Compound, measured, Functional, Unit-cell parameter a [Å], Length of lattice vector c [Å]
α-Fe2O3, "a = 5.04, c = 13.76 Å (hematite)", HSE06+D3, 5.008, 13.677